DFT results

Within r2SCAN, Pt5InTe in #123 is found to have a bulk modulus of 177 GPa.

Tl3VF6 in #166 was studied in r2SCAN+U, where its bulk modulus equals 28 GPa.

Ti2CuH2 in #139 was studied in r2SCAN, where its bulk modulus equals 145 GPa.

Ba2LaCu3O6 in P4/mmm was studied in r2SCAN, where its bulk modulus equals 101 GPa.